Calculated properties

HSE06 gives HfSr2S3 (P63/mmc) a theoretical band gap Eg of 0.28 eV. r2SCAN gives TaZrSc2N5 (P-1) a density ρ of 6.38 g/cm³, a decomposition energy ΔEd (compound minus competing phases) of 62 meV atom⁻¹ and a crystal binding energy relative to isolated atoms of 6.83 eV/atom. r2SCAN+rVV10 predicts that LaAsSe (Pnma) (remark: the crystal is unstable) has a reaction energy for release of solid selenium of 1.73 eV per Se atom. r2SCAN gives Cu3ZrO4 (Pm-3m) (remark: the magnetic order is undecided) a net magnetization of 0.12 μB per atom. r2SCAN predicts that Y2Eu2Se5 (I4/mmm) has a mean atomic volume of 27.5 A^3/atom. r2SCAN predicts that SnAl2Mn (P4/nmm) has a ΔHf of -0.13 eV/atom. r2SCAN+U gives ZrPd2CoO6 (Pmc21) a mean atomic volume of 11.5 A^3/atom. r2SCAN+rVV10 gives Sn2GeAs4 (P63/mmc) a ΔHf of 0.08 eV/atom. r2SCAN+rVV10 gives Si2Bi2Se (R-3m) a density ρ of 6.95 g/cm³, a decomposition energy ΔEd (compound minus competing phases) of 344 meV atom⁻¹, a crystal binding energy relative to isolated atoms of 3.30 eV/atom and a total DOS at the Fermi energy of 0.42 per eV per atom. r2SCAN+U+rVV10 predicts that CuSi2O5 (P2/m) (remark: the magnetic order is undecided) has a site magnetic moment (max.) of 0.75 Bohr magnetons, a μ_0M_s of 0.13 T and an energy change from FM to the most stable non-FM ordering of 0.0 meV per magnetic atom. r2SCAN gives Hf2MnCaSe6 (C2/m) (remark: the magnetic order is undecided) a net magnetization of 0.17 μB per atom. r2SCAN predicts that Ti2K5F13 (Cm) has a density ρ of 2.62 g/cm³, a decomposition energy ΔEd (compound minus competing phases) of 40 meV atom⁻¹ and a crystal binding energy relative to isolated atoms of 4.69 eV/atom.